Computed values

Q: What does MEAM (force field) give for a Si3C(100) slab (Pmn21, no. 31) (6.7 Å film)?
A: The surface energy per unit area is 2.34 J/m2.

Task: estimate the DFT-PBE result for a pyrite-type PdSe2(001) slab (9.4 Å film).
Answer: surface energy per unit area 0.20 J/m2

Task: estimate the PET-MAD-S 1.6 (machine-learned potential) result for a GaAl2Sb3(11-20) slab (P3m1, no. 156) (4.4 Å film).
Answer: surface energy per unit area 0.54 J/m2

Task: estimate the SCAN result for an ordered Ga0.2Al0.8P0.8As0.2(11-20) slab (R3m, no. 160) (7.8 Å film) (remark: doubtful: it includes the strain energy of another functional's geometry).
Answer: surface energy per unit area 0.98 J/m2

Task: estimate the DFT-PBEsol result for the (110) surface of B2 IrAl (Pm-3m) (8.5 Å film).
Answer: surface energy per unit area 2.15 J/m2

Task: estimate the DFT (LDA) result for a PtCuSn2(010) slab (Pnnm, no. 58) (7.0 Å film) (remark: doubtful: it includes the strain energy of another functional's geometry).
Answer: surface energy per unit area 1.14 J/m2

Task: estimate the PET-MAD-S 1.6 (machine-learned potential) result for a TiMoN2(11-20) slab (P-6m2, no. 187) (7.2 Å film).
Answer: surface energy per unit area 2.34 J/m2

Q: What does DFT (LDA) give for an IrInBi(110) slab (F-43m, no. 216) (11.4 Å film)?
A: The surface energy per unit area is 0.97 J/m2.

Q: What does MACE-MPA-0 (machine-learned potential) give for a TiTaNbC3(010) slab (Imm2, no. 44) (8.8 Å film)?
A: The surface energy per unit area is 1.94 J/m2.

Q: What does SevenNet-l3i5 (machine-learned potential) give for a Sc2Ni2Sn(100) slab (P4/mbm, no. 127) (7.1 Å film)?
A: The surface energy per unit area is 1.25 J/m2.

Task: estimate the DFT-PBEsol result for the (11-20) surface of MgGeN2 (P3m1) (9.6 Å film).
Answer: surface energy per unit area 1.18 J/m2

Q: What does DFT (LDA) give for a Zr4PtZn(100) slab (C2/m, no. 12) (5.4 Å film) (remark: doubtful: the cell's symmetry or starting geometry may have kept it from a lower structure)?
A: The surface energy per unit area is 2.22 J/m2.